Computed values

| compound | symmetry | functional | result |
|---|---|---|---|
| Mo1 Ni1 Pt6 | C2/m, No. 12 | DFT-r2SCAN | elastic constant C46 -12.3 GPa |
| Ca6 Co3 Fe1 O12 | C2, No. 5 | r²SCAN+U | elastic constant C11 259 GPa; elastic constant C12 84.0 GPa; elastic constant C13 112 GPa; elastic constant C22 245 GPa; elastic constant C23 85.1 GPa; elastic constant C33 243 GPa |
| Y2ScSb3 | C2/m | r²SCAN+rVV10 | elastic constant C11 119 GPa; elastic constant C12 34.8 GPa; elastic constant C13 48.4 GPa; elastic constant C22 119 GPa; elastic constant C23 48.5 GPa; elastic constant C33 105 GPa |
| Cu1 Ga3 | Immm, No. 71 | DFT-r2SCAN | elastic constant C44 42.0 GPa; elastic constant C55 37.7 GPa; elastic constant C66 15.6 GPa |
| Cs1 O2 Sb1 | C2/c, No. 15 | DFT-r2SCAN | elastic constant C44 15.3 GPa; elastic constant C55 29.2 GPa; elastic constant C66 8.8 GPa; elastic constant C15 -1.9 GPa; elastic constant C25 1.5 GPa; elastic constant C35 -14.1 GPa |
| Ge1 Ni2 Zr1 | P63/mmc, No. 194 | DFT-r2SCAN | elastic constant C11 304 GPa; elastic constant C12 140 GPa; elastic constant C13 107 GPa; elastic constant C33 275 GPa; elastic constant C44 85.2 GPa |
| Ir1 Pt4 | R-3m, No. 166 | DFT-r2SCAN | elastic constant C11 402 GPa; elastic constant C12 247 GPa; elastic constant C13 221 GPa; elastic constant C33 426 GPa; elastic constant C44 77.0 GPa; elastic constant C14 -18.9 GPa |
| Fe4 Ni1 Zr1 | F-43m, No. 216 | DFT-r2SCAN | elastic constant C11 237 GPa; elastic constant C12 119 GPa; elastic constant C44 87.2 GPa |
| La3 O1 Sn1 | C2/m, No. 12 | r²SCAN+rVV10 | elastic constant C44 29.8 GPa; elastic constant C55 33.0 GPa; elastic constant C66 33.7 GPa; elastic constant C15 4.9 GPa; elastic constant C25 2.4 GPa; elastic constant C35 10.4 GPa |
| Ca2 Fe1 O6 V1 | P21/c, No. 14 | r²SCAN+U | elastic constant C46 -0.9 GPa |
| Mo2 Pt1 Rh5 | Amm2, No. 38 | DFT-r2SCAN | elastic constant C44 141 GPa; elastic constant C55 112 GPa; elastic constant C66 113 GPa |
| Ag1 Mn1 O2 | Cmcm, No. 63 | r²SCAN+U | elastic constant C11 280 GPa; elastic constant C12 57.5 GPa; elastic constant C13 90.2 GPa; elastic constant C22 135 GPa; elastic constant C23 73.5 GPa; elastic constant C33 365 GPa |
| Zr5S4 | I4/m | DFT-r2SCAN | elastic constant C11 113 GPa; elastic constant C12 97.0 GPa; elastic constant C13 65.9 GPa; elastic constant C33 174 GPa; elastic constant C44 56.1 GPa; elastic constant C66 32.4 GPa |
| As6 Ca5 Ga2 | Pbam, No. 55 | DFT-r2SCAN | elastic constant C11 113 GPa; elastic constant C12 22.8 GPa; elastic constant C13 24.0 GPa; elastic constant C22 102 GPa; elastic constant C23 31.1 GPa; elastic constant C33 120 GPa |
| NiAl2S4 | Imma | DFT-r2SCAN | elastic constant C11 168 GPa; elastic constant C12 37.3 GPa; elastic constant C13 63.0 GPa; elastic constant C22 185 GPa; elastic constant C23 80.1 GPa; elastic constant C33 119 GPa |
| N3 P1 V1 | Amm2, No. 38 | DFT-r2SCAN | elastic constant C44 34.5 GPa; elastic constant C55 89.5 GPa; elastic constant C66 87.4 GPa |